{"formula": "monoclinic Cd6MgMnS4Se4", "sg": "#10", "xc": "DFT (PBEsol)", "average distance from Mn to its 6 nearest neighbors [Å]": 2.661, "average distance from Mg to its 6 nearest neighbors [Å]": 2.715}